Simulation summary

SnS-type Janus monolayer SnGeSe2 having Ge–Se atoms on the top face and Sn–Se atoms on the bottom face, polar initial guess, then relaxed by LDA (remark: not checked against measurements) -> lattice constant along the armchair (AC) axis 4.197 Å, zigzag-direction cell parameter 4.040 Å, vertical distance between the topmost and bottommost atoms 2.66 Å, armchair component of the polar cation displacement 0.245 Å, in-plane 2D polarization 251 pC/m, electric potential of the vacuum above relative to the vacuum below -0.386 V